First-principles data

At the r2SCAN level, Rh_W in C1 W2 (P-31m, trigonal) (rich limits from the elemental reference phases or the onset of spontaneous vacancy formation, neglecting secondary compound phases) (remark: not checked against measurements) shows a solution energy (W-rich, Rh from bulk Rh) of 0.58 eV and a solution energy (C-rich, Rh from bulk Rh) of 0.54 eV.